Computed values

With r2SCAN+rVV10, we obtain for the reaction Hf-O + NH3 → Hf-NH2 + H-O of one molecule with one Hf-O bond in HfAl2O5 in non-crystalline form (at one 1.95 Å bond picked for a low transition state, with the attacked Hf bonded to 6 O, and the leaving O to 1 Al and 1 Hf at an angle of 161° to the bond, in the product) (remark: a learned potential made the glass; other bonds change too; the attacked bond doesn't fully break) a distance between the attacked Hf and the leaving O of 2.23 Å, a Hf–N distance (attacked atom to the molecule's N) of 2.27 Å, a separation between the incoming molecule's N and the transferred H of 2.20 Å and an internuclear distance r from the migrating H to the leaving-group O of 0.97 Å.